{"compound": "ordered Bi2Te2.5Se0.5", "space_group": "No. 12", "method": "r2SCAN+rVV10", "volume [Å^3/atom]": 35}
{"compound": "BaRhAs2 (barium rhodium arsenide)", "space_group": "No. 63", "system": "(010) slab", "method": "r2SCAN", "remark": "on the second side of (010), O next to Ba and Rh, H to As", "r²SCAN co-adsorption energy of adjacent H2O fragments [eV]": -1.31}
{"compound": "intermetallic CaTaPd6", "space_group": "No. 123", "method": "r2SCAN", "formation enthalpy [eV per atom]": -0.6}
{"compound": "ordered Sr0.25Ca0.75MgSi2O6", "space_group": "No. 3", "method": "r2SCAN", "D_calc [g cm⁻³]": 3.41, "energy above the convex hull of competing phases [meV atom⁻¹]": 2, "cohesive energy per atom [eV per atom]": 6.20}
{"compound": "ordered YSe0.75S0.25", "space_group": "No. 65", "method": "r2SCAN", "D_calc [g cm⁻³]": 5.57, "energy above the convex hull of competing phases [meV atom⁻¹]": 4, "cohesive energy per atom [eV per atom]": 5.46, "electronic density of states at the Fermi level N(E_F) [per eV per atom]": 0.37}
{"compound": "Ba2TaO4", "space_group": "I4/mmm", "method": "r2SCAN", "D_calc [g cm⁻³]": 7.70, "cohesive energy per atom [eV per atom]": 6.39, "electronic density of states at the Fermi level N(E_F) [per eV per atom]": 0.29}
{"compound": "Y2CuSi", "space_group": "Amm2", "system": "(001) surface", "method": "LDA", "γ_surf [J/m2]": 1.0}
{"compound": "Sc3Rh2In3", "space_group": "P-62m", "method": "r2SCAN", "shear modulus [GPa]": 42, "modulus of elasticity [GPa]": 111}